DFT results

Hf2Pd3Au4 (C2/m), +2.4% uniaxial strain along [010], other dimensions held by r2SCAN+D3(BJ)-ATM => average DOS within approximately ±0.2 eV of the Fermi level 0.322 states/eV per atom